Simulation summary

* SnWSe2Te2 [P3m1]: rVV10 calculated energy gap 0.0 eV